Calculated properties

SiGe (C2/c), at 0.5 GPa by MS2 -> hole mass (harmonic mean over directions) 0.193 m_e
W2SSe3, 2D slab, uniaxially strained in-plane by +3%, normal to a shortest lattice vector, remaining dimensions unchanged by PW91 (remark: doubtful) -> hole mass (harmonic mean over directions) 2.491 m_e
YAl4BN6 (P3m1) by DFT-PBE (remark: doubtful) -> hole mass (harmonic mean over directions) 0.992 m_e
MoWS2Se2, 2D slab by GFN1-xTB (tight binding) (remark: doubtful) -> hole mass (harmonic mean over directions) 0.870 m_e
Zn2SSe (P3m1), +2.25% equibiaxial strain in (0001) by LAK -> hole mass (harmonic mean over directions) 0.427 m_e, energy relative to the unstrained cell 10.03 meV/atom, mean in-plane stress, positive in tension 3.064 GPa
In2Sc3N5 (I4/mmm) by DFT-PBEsol (remark: doubtful: the gap is so narrow that the bands may be inverted) -> hole mass (harmonic mean over directions) 0.475 m_e
InAlN2 (Cm), +3% uniaxial strain along [100], other dimensions held by DFT (LDA) (remark: doubtful) -> hole mass (harmonic mean over directions) 0.466 m_e
ZrGeSiN4 (Pm) by DFT-PBE (remark: doubtful) -> hole mass (harmonic mean over directions) 1.597 m_e